Computed values

r2SCAN+rVV10//rev-vdW-DF2 predicts that the Langmuir–Hinshelwood step cyclo[CCHCHCHCHCH](a) + O(a) → cyclo[CCCHCHCHCH](a) + OH(a) over Mo(110) (remark: not checked against measurements) has a reaction energy for separately adsorbed reactants and products of 0.79 eV.
RPBE//r2SCAN+rVV10 gives the reaction Ru(dmbd)(CO)3 → Ru(dmbd)(CO)2* + CO* (Ru(dmbd)(CO)3 = tricarbonyl(2,3-dimethylbutadiene)ruthenium) on Ru(0001), with a quarter layer of O in hcp hollows (2×2) (1.01 nm² cell) (remark: not checked against measurements) an energy of the adsorbed products relative to the separated reactants of -0.52 eV.
RPBE//rev-vdW-DF2 predicts that the reaction HF* → F* + H* on Si/Ti-terminated C54-TiSi2(131) (axes a < b < c) (remark: not checked against measurements) has a reaction energy for separately adsorbed reactants and products of -1.37 eV.
HSE06-D3(BJ)//r2SCAN+rVV10 predicts that the reaction H* + H* → H2(g) (recombinative desorption) at facing atoms of two dimer rows (Si-H and Si-H) on otherwise clean Si(001)-2×1 (2.36 nm² cell) (remark: not checked against measurements; a bare dimer is flat rather than buckled in some state; a state with two lone dangling bonds may have a lower, spin-polarized form) has a reaction energy with products at infinite separation of 1.79 eV.